DFT results

r2SCAN+rVV10 predicts that the reaction B-C + HBr → B-Br + H-C of one molecule with one B-C bond in a-SiBCN containing 8 at.% H (Si28B24N54C8H10 cell) (at one 1.55 Å bond picked as typical, with the attacked B bonded to 2 N and 1 C, and the leaving C to 2 B and 2 Si at angles of 99°, 111° and 118° to the bond, in the product) (remark: the glass is a bond-switching model; the molecule splits at another bond first) has a distance from the attacked B to the leaving C of 2.62 Å, a distance from the attacked B to the molecule's Br of 1.94 Å, a distance from the molecule's Br to the transferred H of 2.96 Å and a distance from the leaving C to the transferred H of 1.06 Å.